First-principles data

Task: estimate the PBEsol on r²SCAN geometries result for dissolved Na in ZrN (space group Fm-3m) (rich limits set by the pure elements or spontaneous vacancies, ignoring other compounds) (remark: the same calculation in r2SCAN missed its lab check).
Answer: activation energy for Zr-vacancy-mediated diffusion at equilibrium under Zr-rich conditions, referenced to the most stable site 6.95 eV and activation energy for Zr-vacancy-mediated diffusion at equilibrium under N-rich conditions, referenced to the most stable site 3.98 eV

Q: What does RPBE on r²SCAN geometries give for a Cu_C center in orthorhombic molybdenum carbide Mo₂C (space group No. 60) (rich limits set by the pure elements or spontaneous vacancies, ignoring other compounds) (remark: not checked against measurements)?
A: The dissolution energy of Cu from bulk Cu (Mo-rich) is 4.01 eV and the dissolution energy of Cu from bulk Cu (C-rich) is 4.56 eV.